compound & case & theory & remark & result \\
\hline
polar orthorhombic (Pca21) ZrO2 with In on 6.25% of the cation sites and compensating vacancies on 1.56% of the O sites & clamped to the polar phase's (111) plane at -2% biaxial strain, in its own lowest orientation, one quasi-random Zr30In2O63 cell & r2SCAN+rVV10 & - & mean In charge state from Bader partitioning, positive for electron loss 2.01 e; mean Zr charge state from Bader partitioning, positive for electron loss 2.68 e; mean O charge state from Bader partitioning, positive for electron loss -1.34 e \\
conversion of adsorbed Ir(acac)3 into adsorbed Ir(CH3C(O)CC(CH3)O)(acac)2 plus adsorbed H on Ir(111) covered beforehand with 15.5 Zn per nm² & 1.61 nm² cell, acac: acetylacetonate & rev-vdW-DF2 & this method missed its lab check on clean surfaces' barriers; the barrier may be too high, as the path starts above the reactants' lowest state & forward activation barrier from the adsorbed reactant 2.54 eV; apparent activation barrier, referenced to the gas-phase reactant 2.03 eV \\